First-principles data

formula	functional	energy relative to the P6322 phase [meV per atom]
low quartz (silica)	SevenNet-l3i5 (machine-learned potential)	5.38